Simulation summary

| Compound | Symmetry | System | Method | Remark | Result |
|---|---|---|---|---|---|
| amorphous InGaZnO4 with a low mass density of 5.53 g cm⁻³ | - | O atom (of a hydroxyl; neighbours Ga at 1.87 Å (which has 4 O), In at 2.22 Å (6 O); H at 0.980 Å; 0.98 Å from the defect) at interstitial H (charge +1; as a hydroxyl; nearest metals Ga at 2.4 Å, In at 2.7 Å, Ga at 2.8 Å, Zn at 2.9 Å and Ga at 2.9 Å), convolved with a 1 eV broadening function, energies calibrated on the observed peak of ZnO | LAK with a full core hole on r2SCAN geometries | not checked against measurements; a learned potential made the glass | peak cross-section of the O K-edge absorption (the only peak) 1.37 Mb |
| wurtzite AlN with charge-compensating vacancies on 4.17% of cation sites and 4.17% of N sites | - | fully relaxed Al46N46 supercell | r2SCAN+rVV10 | this method missed its lab check | optical permittivity perpendicular to c 4.19; optical permittivity along c 4.33 |
| MoO2F* → MoO2* + F* on Mo(110) | - | - | r2SCAN+rVV10//rev-vdW-DF2 | this method puts whole depositions too far uphill | reaction energy (each species adsorbed separately) 0.00 eV |
| 4H-SiC | P63mc | F on C's site next to interstitial O, 4H polytype, charge +1, on the C site with 4 Si at 1.89 Å, atom: O with 2 Si at 1.64 Å and 1 F at 2.07 Å, part of the defect | r2SCAN | - | Bader charge of O (ground state) -1.65 e |
| clean C54-TiSi2(001) with adsorbed CH2 | - | not dissociated, surface concentration 0.64E14 cm-2 | rev-vdW-DF2 | not checked against measurements; the thin slab distorts; the surface is metastable, as it has a lower form | adsorption energy (negative if bound) -4.66 eV |
| an O vacancy near the interface of amorphous Al2O3 on amorphous InGaZn4O7 | - | 3.9 Å into the amorphous Al2O3 from interface 2, at a site bonded to 4 Al | HISS | one site in one model; a nearby site is lower; a lower state of another sort isn't counted; a lower structure may be missing; the same calculation in HSE06 missed its lab check | effective correlation energy U (charge +1) -0.63 eV |
| gas-phase dissociation Ni(CO)3(thf)⁺ → Ni(CO)2(thf)⁺ + CO | - | thf: tetrahydrofuran | ωB97M-V//ωB97X-D3(BJ) | not checked against measurements; far from the other functionals; the double hybrid and the other functionals disagree | dissociation energy at 0 K 0.60 eV |
| amorphous SiO2 with 4.1 OH per nm² | - | reaction [C2H3O2]* + HfCp2Cl2 → Cl* + [C2H3O2]Hf(C5H5)2Cl (HfCp2Cl2 = dichlorobis(cyclopentadienyl)hafnium) at a full inhibitor layer of acetic acid (bound by AcOH + OH* → C2H3O2* + H2O; 3.4 per nm²), 1.45 nm² cell | HSE06-D3(BJ)//r2SCAN+rVV10 | not checked against measurements; a spectator ligand has slipped on or left its metal; from a constrained structure, not a true saddle; one patch of a glass that a learned potential made; the slab has a lower form | transition-state energy (relative to the separated reactants) 1.38 eV; activation barrier (from the adsorbed state) 2.39 eV |
| freestanding (001)-oriented Hf0.5Zr0.5O2 thin film 2 cation layers thick, cut from the ferroelectric orthorhombic Pca2_1 phase | - | c-axis polarization, alternating hafnium and zirconium planes, uptake of 2 H2O per face, negative face gaining 1 H⁺ from the positive face, both per 26 Å² cell | one-shot HSE06 on r2SCAN+rVV10 orbitals and geometries | not checked against measurements; sensitive to the arrangement of H; the k-mesh can miss a band edge | electron affinity (from the bulk band edge, polarization's positive face) 0.99 eV; electron affinity (from the bulk band edge, polarization's negative face) 1.16 eV |
| interstitial In atom in Si-rich hydrogenated amorphous silicon nitride (a-SiN:H) containing 13 at.% H | - | average of the lowest-energy sites of the cells | DD-PBE0 on r2SCAN geometries | not checked against measurements; the glass is a bond-switching model; charge or spin leaves the guest in some cells | transition level above valence band (+1/0) 2.67 eV |
| wurtzite Al0.75Sc0.25N in which Ca replaces 4.17% of the cations and O replaces 4.17% of the anions | - | fully relaxed Al34Sc12Ca2N46O2 supercell, one special quasi-random structure | PBEsol | - | longitudinal sound speed along c at open circuit 8.78 km/s |
| reaction Sc(cyclo[CCHCHCHCH])* → Sc* + cyclo[CCHCHCHCH]* on Al/Sc-terminated Al3Sc(111) precovered with 13.8 Al per nm² | - | lateral cell area: 1.16 nm² | harmonic transition-state theory on r2SCAN+rVV10//rev-vdW-DF2 | the same calculation in rev-vdW-DF2 missed its lab check on clean surfaces' barriers; the surface itself rearranges; DFT didn't follow the whole path | log10 of the forward rate constant in s⁻¹ (200 °C) -13.3; log10 of the forward rate constant in s⁻¹ (300 °C) -8.7; log10 of the forward rate constant in s⁻¹ (400 °C) -5.5 |
| zinc-blende GeSi | F-43m | carbon atom occupying a silicon lattice site, ordered model, charge q = 0 | r2SCAN + T-matrix and Boltzmann transport | this method missed its lab check; the real, disordered material conducts heat much less well | threshold defect concentration (lowering the lattice thermal conductivity at 300 K by 10%) 2e+19 cm⁻³; threshold defect concentration (lowering the lattice thermal conductivity at 300 K by 50%) 3.9e+20 cm⁻³ |
| amorphous MoO3 with 4.1 OH per nm² (a model of molybdenum's native oxide) | - | bis(ethylcyclopentadienyl)ruthenium adsorbed, 1.46 nm² cell | transition-state theory on HSE06-D3(BJ)//r2SCAN+rVV10 | not checked against measurements; an electron probably moves on adsorption; its electronic state is in doubt; one patch of a glass that a learned potential made; the adsorbed molecule is an ion | Arrhenius activation energy of molecular desorption (250 °C) 1.49 eV; log10 of the rate constant of molecular desorption in s⁻¹ (150 °C) -1.1; log10 of the rate constant of molecular desorption in s⁻¹ (250 °C) 2.4; log10 of the rate constant of molecular desorption in s⁻¹ (350 °C) 4.6; log10 of the rate constant of molecular desorption in s⁻¹ (450 °C) 6.3 |
| amorphous HfO2 with 6.7 OH/nm² | - | reaction MoO2Cl2 → MoO2Cl* + Cl* at a full inhibitor layer of (dimethylamino)trimethylsilane (bound by SiMe3(NMe2) + H* → SiC3H9* + C2H7N; 2.5 per nm²), less one molecule per cell,, 10 Pa gas pressure, 1.19 nm² cell | transition-state theory on HSE06-D3(BJ)//r2SCAN+rVV10 | not checked against measurements; from a constrained structure, not a true saddle; one patch of a glass that a learned potential made; the product can fall back, so it assumes a further step that takes 1 s; with estimated vibrations | log10 of the net rate per site in s⁻¹, ignoring competing reactions (250 °C) 2.3; log10 of the net rate per site in s⁻¹, ignoring competing reactions (400 °C) 0.4; log10 of the net rate per site in s⁻¹, ignoring competing reactions (550 °C) -2.1 |
| 2H-MoSe2 | - | zirconium atom occupying a molybdenum lattice site | DD-RSH-CAM | less sure for a partly filled d or f shell; a lower state may be missing | transition level above valence band (0/-1) 0.28 eV; transition level below conduction band (0/-1) 1.10 eV |